{"formula": "PdTe₂", "sg": "P3̄m1, No. 164", "case": "substitutional Au impurity at the Pd site, sublattice concentration 1/9", "xc": "MS-PBEl", "average DOS within approximately ±0.4 eV of the Fermi level [states/eV per atom]": 0.475}
{"formula": "Co₃Zn(112̄0) surface", "sg": "P6̄m2, No. 187", "case": "film 3.8 angstroms in thickness", "xc": "HSE06", "remark": "doubtful: the cells may be in different spin or electronic states, so their differences needn't come from the stated change", "magnetization M [μB per atom]": 1.46}
{"formula": "Au₄InSi", "sg": "P1̄, No. 2", "case": "neutral Au vacancy (site 3 of 4), 36-site supercell, all Δμ = 0 relative to the elemental phases", "xc": "AM05", "remark": "doubtful: it includes the strain energy of another functional's geometry", "E_f [eV]": 0.49}
{"formula": "Cr₃N", "sg": "P312, No. 149", "xc": "HSE03", "average DOS within approximately ±0.4 eV of the Fermi level [states/eV per atom]": 0.732}